Simulation summary

B3LYP-D4/C-PCM with 12 explicit outer waters gives aqueous [Ta(C4H4O5)(OH)3(H2O)] (octahedral, singlet, ligand bound by 1 alcohol O and 1 carboxyl O, protonated at carboxyl O; ligand, in any protonation state: L-malate) a mean bond length from Ta to the ligand's alcohol O of 1.965 Å, an average bond distance between Ta and the carboxyl O of the ligand of 2.166 angstrom, a mean Ta–O(hydroxo) distance of 1.922 angstrom, a ⟨r(Ta–OH2)⟩ of 2.208 angstrom, a count of donated hydrogen bonds to outer-sphere water of 4 and a number of hydrogen bonds donated to the solute by outer-shell water molecules of 4.